Computed values

Crystal & Case & Theory & Net spin on the atom (in its Voronoi cell) [electrons] & Net s spin on the atom (in its PAW sphere) [electrons] & Net p spin on the atom (in its PAW sphere) [electrons] & Net d spin on the atom (in its PAW sphere) [electrons] \\
\hline
beta-trisilicon tetranitride & chromium dopant on a silicon site (CrSi), charge 0, spin 1, about Cs symmetry, nucleus: Si with 4 N at 1.73 Å, 3.04 Å from the atom with the most spin & DFT-HSE06 & 0.004 & 0.001 & 0.003 & 0.001 \\